non-crystalline InGaZnO4 carrying 6.9 OH per nm² of surface, surface Ga atom (bonded to 4 O; 1.7 Å below the adsorbate-free surface's top heavy atom) beside the adsorbed product of the step O-In(acac)2* + H2O → O-In(OH)(acac)* + Hacac (earlier: In(acac)3 binds at O-H and loses acac as Hacac), surface coverage 0.86 nm⁻² by HSE06 ΔSCF on r²SCAN+rVV10 geometries (remark: its lab check passed, but had no case like this; one small patch, and a learned potential made the glass; the surface is metastable, as it has a lower form; its calibration, in a metal, may not carry over; the product may have lower forms) -> BE(Ga 2p3/2) relative to E_vac of the surface prior to adsorption (single-line experimental calibration) 1121.67 eV
GaF3(01-12) at its fivefold site, ligand transfer F* + Al(C2H5)3 → C2H5* + AlF(C2H5)2, which hands C2H5 to a top Ga atom (originally bonded to 5 F), 2.01 nm² supercell by rev-vdW-DF2//r²SCAN+rVV10 (remark: r2SCAN+rVV10 missed its lab check on barriers; a lower path may exist) -> intrinsic activation energy (relative to the adsorbed reactant) 0.51 eV, energy of the transition state relative to the isolated reactants -2.01 eV, backward barrier from the adsorbed product state 0.55 eV